optB88-vdW//r2SCAN+rVV10 predicts that the reaction Mo(cht)(CO)2* + H2 → Mo(cht)(CO)(H2)* + CO on amorphous Ta2O5 with an OH density of 4.7 nm⁻², functionalized through Mo(cht)(CO)3 → Mo(cht)(CO)2* + CO, cht = cycloheptatriene (surface cell area 1.27 nm²) (remark: not checked against measurements; one patch of a glass that a learned potential made; the slab has a lower form) has a reaction energy (from the separated reactants to the adsorbed products) of 1.02 eV, a reaction energy (from the separated reactants to the separated products) of 1.51 eV and a desorption energy of the gaseous product of 0.49 eV.